Simulation summary

Task: estimate the r2SCAN+rVV10 result for Zn(H₂PO₄)₂·2H₂O in P2₁/c.
Answer: elastic constant (C46) 1.0 GPa

Q: What does DFT (r2SCAN) give for In₃La₂Ge₂ in C2/m?
A: The elastic constant (C46) is -0.2 GPa.

Task: estimate the DFT (r2SCAN) result for LaRuC2 in Cmcm.
Answer: elastic constant (C44) 41.9 GPa, elastic constant (C55) 109 GPa and elastic constant (C66) 62.1 GPa

Task: estimate the DFT (r2SCAN) result for Sc3Pd4Al2 in P-3m1.
Answer: elastic constant (C11) 178 GPa, elastic constant (C12) 104 GPa, elastic constant (C13) 71.8 GPa, elastic constant (C33) 206 GPa, elastic constant (C44) 29.4 GPa and elastic constant (C14) -8.6 GPa

Q: What does DFT (r2SCAN) give for Ca2C3 in Fdd2 (remark: elastically unstable)?
A: The elastic constant (C11) is 210 GPa, the elastic constant (C12) is 35.2 GPa, the elastic constant (C13) is 38.3 GPa, the elastic constant (C22) is 133 GPa, the elastic constant (C23) is 15.3 GPa and the elastic constant (C33) is 76.5 GPa.

Q: What does r2SCAN+rVV10 give for ZrF₄·3H₂O in P1̄?
A: The elastic constant (C24) is 17.2 GPa, the elastic constant (C25) is -2.9 GPa, the elastic constant (C26) is 6.1 GPa, the elastic constant (C34) is 19.6 GPa, the elastic constant (C35) is -1.4 GPa and the elastic constant (C36) is 11.1 GPa.

Task: estimate the DFT (r2SCAN) result for Ba7In(BO3)6 in R-3.
Answer: elastic constant (C11) 89.5 GPa, elastic constant (C12) 36.7 GPa, elastic constant (C13) 53.1 GPa, elastic constant (C33) 135 GPa, elastic constant (C44) 28.8 GPa and elastic constant (C14) -5.3 GPa

Q: What does DFT (r2SCAN) give for SrCu3Pd4O12 in Im-3?
A: The elastic constant (C11) is 291 GPa, the elastic constant (C12) is 162 GPa and the elastic constant (C44) is 56.4 GPa.

Task: estimate the DFT (r2SCAN) result for PtRh₂LaB in P4/mmm.
Answer: elastic constant (C11) 264 GPa, elastic constant (C12) 145 GPa, elastic constant (C13) 117 GPa, elastic constant (C33) 318 GPa, elastic constant (C44) 28.5 GPa and elastic constant (C66) 68.7 GPa

Task: estimate the DFT (r2SCAN) result for BaCa5Mg6 in Cmmm.
Answer: elastic constant (C11) 54.5 GPa, elastic constant (C12) 0.0 GPa, elastic constant (C13) 17.9 GPa, elastic constant (C22) 51.2 GPa, elastic constant (C23) 20.9 GPa and elastic constant (C33) 31.7 GPa

Task: estimate the r2SCAN+rVV10 result for CuGaCOCl4 in P-1.
Answer: elastic constant (C45) 0.1 GPa, elastic constant (C46) 0.8 GPa and elastic constant (C56) -1.9 GPa

Q: What does DFT (r2SCAN) give for PdNiCo₂N in P4/mmm?
A: The elastic constant (C11) is 355 GPa, the elastic constant (C12) is 153 GPa, the elastic constant (C13) is 139 GPa, the elastic constant (C33) is 357 GPa, the elastic constant (C44) is 72.0 GPa and the elastic constant (C66) is 74.0 GPa.

Q: What does DFT (r2SCAN) give for Ag₂LaGeSi in I4mm?
A: The elastic constant (C11) is 158 GPa, the elastic constant (C12) is 50.9 GPa, the elastic constant (C13) is 66.6 GPa, the elastic constant (C33) is 147 GPa, the elastic constant (C44) is 66.7 GPa and the elastic constant (C66) is 46.1 GPa.

Task: estimate the DFT (r2SCAN) result for ZrY₆O₁₂ in R3̄.
Answer: elastic constant (C11) 260 GPa, elastic constant (C12) 122 GPa, elastic constant (C13) 102 GPa, elastic constant (C33) 259 GPa, elastic constant (C44) 75.4 GPa and elastic constant (C14) 0.1 GPa

Task: estimate the r2SCAN+U result for Co₃YBa₄O₁₂ in Cm.
Answer: elastic constant (C11) 206 GPa, elastic constant (C12) 74.1 GPa, elastic constant (C13) 73.1 GPa, elastic constant (C22) 204 GPa, elastic constant (C23) 70.1 GPa and elastic constant (C33) 233 GPa

Task: estimate the r2SCAN+U result for CrSrF₅ in C2/c.
Answer: elastic constant (C44) 36.9 GPa, elastic constant (C55) 52.4 GPa, elastic constant (C66) 16.1 GPa, elastic constant (C15) 55.5 GPa, elastic constant (C25) -17.9 GPa and elastic constant (C35) -26.7 GPa

Task: estimate the DFT (r2SCAN) result for Ir₅V₃ in Amm2.
Answer: elastic constant (C11) 606 GPa, elastic constant (C12) 161 GPa, elastic constant (C13) 194 GPa, elastic constant (C22) 603 GPa, elastic constant (C23) 171 GPa and elastic constant (C33) 547 GPa

Task: estimate the DFT (r2SCAN) result for BiMg₅ in Pmmn.
Answer: elastic constant (C11) 62.9 GPa, elastic constant (C12) 32.3 GPa, elastic constant (C13) 24.7 GPa, elastic constant (C22) 56.5 GPa, elastic constant (C23) 36.8 GPa and elastic constant (C33) 63.5 GPa

Q: What does DFT (r2SCAN) give for Ca₂SrF₇ in Cm?
A: The elastic constant (C46) is -2.2 GPa.

Task: estimate the DFT (r2SCAN) result for CuRu₄Ti₅ in P4/mmm.
Answer: elastic constant (C11) 385 GPa, elastic constant (C12) 119 GPa, elastic constant (C13) 138 GPa, elastic constant (C33) 302 GPa, elastic constant (C44) 88.7 GPa and elastic constant (C66) 86.1 GPa

Task: estimate the r2SCAN+U result for TaRhNiO₆ in P4₂nm.
Answer: elastic constant (C11) 254 GPa, elastic constant (C12) 178 GPa, elastic constant (C13) 154 GPa, elastic constant (C33) 371 GPa, elastic constant (C44) 102 GPa and elastic constant (C66) 190 GPa

Task: estimate the DFT (r2SCAN) result for La8RhIn2 in C2/m.
Answer: elastic constant (C44) 8.4 GPa, elastic constant (C55) 17.9 GPa, elastic constant (C66) 17.0 GPa, elastic constant (C15) -5.0 GPa, elastic constant (C25) 7.7 GPa and elastic constant (C35) 2.3 GPa

Task: estimate the DFT (r2SCAN) result for Ga₄Mg₇Ca₃ in C2/m.
Answer: elastic constant (C11) 80.5 GPa, elastic constant (C12) 25.7 GPa, elastic constant (C13) 20.3 GPa, elastic constant (C22) 85.0 GPa, elastic constant (C23) 29.1 GPa and elastic constant (C33) 71.4 GPa

Q: What does DFT (r2SCAN) give for WTeO₆ in R3̄?
A: The elastic constant (C11) is 200 GPa, the elastic constant (C12) is -60.6 GPa, the elastic constant (C13) is 65.4 GPa, the elastic constant (C33) is 285 GPa, the elastic constant (C44) is 152 GPa and the elastic constant (C14) is -68.1 GPa.

Q: What does DFT (r2SCAN) give for LaNb2O6 in C2/m?
A: The elastic constant (C11) is 169 GPa, the elastic constant (C12) is 57.9 GPa, the elastic constant (C13) is 97.8 GPa, the elastic constant (C22) is 396 GPa, the elastic constant (C23) is 85.9 GPa and the elastic constant (C33) is 230 GPa.

Task: estimate the r2SCAN+rVV10 result for Y3NTe3 in P21/c.
Answer: elastic constant (C46) -7.2 GPa

Task: estimate the DFT (r2SCAN) result for HfTi2NiPd3As4 in Pm.
Answer: elastic constant (C11) 179 GPa, elastic constant (C12) 106 GPa, elastic constant (C13) 97.2 GPa, elastic constant (C22) 202 GPa, elastic constant (C23) 117 GPa and elastic constant (C33) 260 GPa

Task: estimate the DFT (r2SCAN) result for Sn₂Pd₅Y₂ in P4/mmm.
Answer: elastic constant (C11) 135 GPa, elastic constant (C12) 87.3 GPa, elastic constant (C13) 108 GPa, elastic constant (C33) 157 GPa, elastic constant (C44) 40.6 GPa and elastic constant (C66) 38.0 GPa

Task: estimate the DFT (r2SCAN) result for La2MgNi3Ga4 in P-4m2.
Answer: elastic constant (C11) 126 GPa, elastic constant (C12) 64.8 GPa, elastic constant (C13) 77.8 GPa, elastic constant (C33) 117 GPa, elastic constant (C44) 46.4 GPa and elastic constant (C66) 18.9 GPa

Task: estimate the DFT (r2SCAN) result for Sc₆TeSe₅ in C2/m.
Answer: elastic constant (C46) 27.2 GPa

Task: estimate the DFT (r2SCAN) result for SnNiMg₂ in P6₃/mmc.
Answer: elastic constant (C11) 156 GPa, elastic constant (C12) 84.6 GPa, elastic constant (C13) 26.2 GPa, elastic constant (C33) 124 GPa and elastic constant (C44) 42.1 GPa

Task: estimate the DFT (r2SCAN) result for AlPtLa in Pnma.
Answer: elastic constant (C11) 145 GPa, elastic constant (C12) 70.3 GPa, elastic constant (C13) 86.6 GPa, elastic constant (C22) 138 GPa, elastic constant (C23) 82.8 GPa and elastic constant (C33) 116 GPa